First-principles data

Task: estimate the r²SCAN result for AsBiCd₂O₆ (Cmc2₁).
Answer: clamped-ion permittivity ε∞ computed with the r2SCAN functional 4.16

Task: estimate the r²SCAN result for the (10-11) surface of Ta3N (P6322).
Answer: workfunction 3.95 eV

Task: estimate the r²SCAN result for CoNi (R3̄m).
Answer: crystal density 9.22 g cm⁻³, decomposition energy ΔEd (compound minus competing phases) 40 meV/atom, cohesive energy Ec 4.67 eV/atom and total DOS at the Fermi energy 1.00 per eV per atom

Task: estimate the r²SCAN result for N₃Sc₂Ti (P3̄m1).
Answer: line resistivity at 8 nm linewidth and 300 K (square cross-section, r2SCAN with any spin-orbit coupling correction) 33.3 uOhm cm, Drude relaxation time at 300 K (r2SCAN, with any spin-orbit correction) 11.2 fs, electron-phonon resistivity at 77 K in the Ziman approximation 1.25 uOhm cm, Drude plasma energy at the r2SCAN level, with any correction for the spin-orbit interaction 4.39 eV, phonon-limited TCR at 300 K (r2SCAN, including any SOC correction) 0.478 % per K and resistivity anisotropy ρ_max/ρ_min (r2SCAN, with any spin-orbit correction) 2.15

Task: estimate the r²SCAN result for Na2ZnSi2O6 (C2/c).
Answer: K0 77 GPa

Task: estimate the Boltzmann equation in r2SCAN+rVV10, with Mg's mass set to 112.4 result for chalcopyrite MgP₂Sn (temperature: 300, mass of: Mg, mass: 112.4).
Answer: directionally averaged κL at 300 K from the r2SCAN phonon BTE with one element's mass altered 24.00 W/m-K, largest eigenvalue of κ_lat (r2SCAN, phonon BTE, T = 300 K, one element's mass altered) 25.54 W/m-K, lowest directional κL at 300 K (r2SCAN, phonon BTE, mass of one element altered) 23.23 W/m-K, r2SCAN-BTE phonon thermal conductivity anisotropy factor (highest/lowest direction) at 300 K after changing the atomic mass of one element 1.10, isotopically pure average lattice thermal conductivity at 300 K (r2SCAN, BTE, one element's mass changed) 26.64 W/m-K and mean fractional linewidth ⟨Γ/ω⟩ at T = 300 K from the phonon BTE (r2SCAN, one element assigned a different mass) 0.40 %

Q: What does r2SCAN+U give for a (221) slab of AcFeO₃ (Pm3̄m)?
A: The surface energy is 1.54 J m⁻².

Q: What does r2SCAN+U give for MgFeGaO4 (P4122)?
A: The crystal density is 4.90 g cm⁻³ and the decomposition energy ΔEd (compound minus competing phases) is 9 meV/atom.

Q: What does r2SCAN, for the best-conducting or the mean polarisation give for LaPtGa3 (I-4m2) (remark: above a zero of ε1 at 1.68 eV that is too damped to count)?
A: The lowest plasmon excitation energy (polarization-averaged or polarized along the best-conducting direction) is 14.04 eV.

Task: estimate the r²SCAN result for Cd₅Li₂ (C2/c).
Answer: magnetic moment per atom 0.00 Bohr magnetons per atom

Q: What does AMSET (on r2SCAN's bands) give for Ba4Hf3O10 (I4/mmm)?
A: The electron drift mobility in the photodiode is 31.6 cm²/(V s) and the hole drift mobility in the photodiode is 4.8 cm²/(V s).

Task: estimate the r2SCAN+rVV10 result for S₃Se₂Y₆ (R3̄m).
Answer: calculated bandgap energy 0.00 eV

Task: estimate the r²SCAN result for BBeMo₂ (Amm2).
Answer: ω_log (r2SCAN) 29.3 meV, London magnetic penetration depth of the defect-free crystal from r2SCAN 43 nm, clean-limit coherence length (r2SCAN) 383 nm, relative width of the superconducting gap distribution on the Fermi surface (r2SCAN functional) 27 % and λ⟨ω²⟩ (r2SCAN) 667 meV²

Q: What does r²SCAN give for CaO₅Sr₄ (R3̄m)?
A: The calculated bandgap energy is 3.81 eV.

Q: What does r²SCAN give for a (211) slab of BaMo₂O₆Sr (Fm3̄m)?
A: The surface energy is 1.44 J m⁻².

Task: estimate the r2SCAN+DMFT at 600 K with a fixed double counting result for CoRu (Pmma) (remark: with mostly assumed scattering).
Answer: paramagnetic DMFT electronic thermal conductivity at 600 K 65.9 W/m-K